Simulation summary

DFT-PBEsol run on cubic Zr3AlC in No. 221 finished: B_0 = 146 GPa
DFT (r2SCAN) run on Ru5CoAl6 in Cmmm finished: density of states N(E) averaged over approximately E_F ± 0.4 eV = 0.689 states/eV per atom
r2SCAN+D3(BJ)-ATM run on RbLiAg2Se2 in C2/m finished: total (electronic + ionic) dielectric constant = 9
DFT (r2SCAN) run on monoclinic SiGe5O12 in No. 8, at 4.5 GPa finished: d_max from O to its first coordination shell = 1.765 Å, volume strain ε_V = -9.840 %
DFT (LDA) run on monoclinic Zr4Cu4Si3Ge in No. 6 finished: density of states N(E) averaged over approximately E_F ± 0.4 eV = 0.456 states/eV per atom
DFT (r2SCAN) run on tetragonal MgY2 in No. 139 finished: density of states N(E) averaged over approximately E_F ± 0.2 eV = 1.312 states/eV per atom, avg. Fermi velocity v_F = 2.151 10⁵ m/s, Voigt–Reuss–Hill shear modulus = 26.77 GPa, Hill-averaged Young's modulus = 65.85 GPa, elastic stiffness c11 = 67.73 GPa, elastic stiffness c12 = 29.98 GPa
PET-OMAD-S (machine-learned potential) run on cubic Pd3In in No. 221, +1.2% biaxial strain in the (110) plane finished: volume per atom = 16 Å³/atom
SevenNet-0 (machine-learned potential) run on Ta3Ni in Pm-3n finished: formation energy = -0.1 eV atom⁻¹
DFT-PBEsol run on W3MoO12 in Pmmm finished: calculated minimum direct band gap = 0.362 eV
PET-OMAD-S (machine-learned potential) run on orthorhombic Al3Mo5 in No. 44 finished: lowest optical phonon frequency at Γ (imaginary shown as negative) = 35.61 cm^-1
HSE06+D3 run on AlI2Br in C2/m finished: ρ = 3.344 g/cm³, ⟨d_NN⟩ = 2.403 Å, lattice parameter along the a axis = 13.14 Å, b = 8.283 Å, c lattice constant = 7.627 Å, conventional-cell β = 120.3 °
hybrid DFT (HSE06) run on rhombohedral KUF6 in No. 148 (remark: doubtful) finished: elastic stiffness c44 = 4.16 GPa, Poisson's ratio (Voigt–Reuss–Hill average) = 0.302, polycrystalline longitudinal sound velocity = 1.856 km s⁻¹, v_t (polycrystal) = 0.988 km s⁻¹, Debye temperature Θ_D from the average sound velocity = 125.9 K
rSCAN run on monoclinic PtPdGeSi in No. 6 (remark: doubtful: it includes the strain energy of another functional's geometry) finished: formation energy = -0.5 eV atom⁻¹
DFT (r2SCAN) run on tetragonal MnNi2Ga3 in No. 123, on the lattice of MnNi2Al3 finished: density of states N(E) averaged over approximately E_F ± 0.4 eV = 0.438 states/eV per atom, Voigt–Reuss–Hill shear modulus = 51.07 GPa, Hill-averaged Young's modulus = 137.1 GPa, elastic stiffness c11 = 175.4 GPa, elastic stiffness c12 = 120.5 GPa, elastic stiffness c13 = 136.1 GPa
DFT-PBE run on rhombohedral YCoNi2 in No. 160 finished: volume per atom = 14 Å³/atom
DFT-PBEsol run on Hf6IrCo in I4/mmm finished: formation energy = -0.3 eV atom⁻¹